Calculated properties

We ran transition-state theory on r2SCAN+rVV10 on the reaction O-H* + AlMe2(OiPr) → O-AlMe2* + iPrOH (AlMe2(OiPr) = isopropoxodimethylaluminium) at a full inhibitor layer of (dimethylamino)trimethylsilane (bound by SiMe3(NMe2) + H* → SiC3H9* + C2H7N; 2.7 per nm²) on amorphous Al<sub>2</sub>O<sub>3</sub> surface with an OH density of 7.2 nm⁻² (1.11 nm² surface unit cell, gas-phase pressure of 10 Pa) (remark: not checked against measurements; one patch of a glass that a learned potential made; the slab has a lower form; the top may be a constrained point on the way into the layer; with estimated vibrations) and found that its log k (base 10, k in s⁻¹) for the surface reaction from the adsorbed state at 250 °C is 2.9, its log10(k<sub>rev</sub>/s⁻¹) at 250 °C is 2.6 and its log10 of the reaction probability at 250 °C is -6.4.
When tetrakis(dimethylamido)hafnium adsorbed on a full inhibitor layer of octylphosphonic acid (bound by OctPO3H2 + NH2* → PC8H18O3* + NH3; 4.3 per nm²) on a-Si<sub>3</sub>N<sub>4</sub> with 4.3 NH<sub>2</sub>/nm² and 4.3 NH/nm² (1.16 nm² surface unit cell, gas-phase pressure of 10 Pa) is calculated with transition-state theory on ωB97M-V//r2SCAN+rVV10 (remark: not checked against measurements; one patch of a glass that a learned potential made; the slab has a lower form; with estimated vibrations), the log10 of the fractional coverage of physisorbed or chemisorbed intact molecules in equilibrium with the gas at 250 °C, not counting reactions is -9.1.
We ran transition-state theory on optB88-vdW//r2SCAN+rVV10 on TiBr4 adsorbed on a full inhibitor layer of aniline (bound by aniline → C6H6N* + ½ H2; 5.4 per nm²), less one molecule per cell, on bare copper(111) (in-plane cell area 1.48 nm²) (remark: not checked against measurements; with estimated vibrations) and found that its log10 of the molecular desorption rate constant in s⁻¹ at 250 °C is 12.5.
We ran transition-state theory on rev-vdW-DF2//r2SCAN+rVV10 on the reaction Ru(tmm)(CO)3 → Ru(tmm)(CO)2* + CO* (Ru(tmm)(CO)3 = tricarbonyl(trimethylenemethane)ruthenium) at a full inhibitor layer of acetone (bound by acetone → C3H5O* + ½ H2; 4.4 per nm²) on bare ruthenium(0001) (1.57 nm² surface unit cell, gas-phase pressure of 10 Pa) (remark: not checked against measurements; from a constrained structure, not a true saddle; the inhibitors move aside, over an unknown barrier; the top may be a constrained point on the way into the layer; with estimated vibrations) and found that its Arrhenius activation energy of the reaction from the adsorbed state at 250 °C is 0.51 eV, its log k (base 10, k in s⁻¹) for the surface reaction from the adsorbed state at 250 °C is 7.9, its log10(k<sub>rev</sub>/s⁻¹) at 250 °C is -5.0 and its log10 of the reaction probability at 250 °C is -4.8.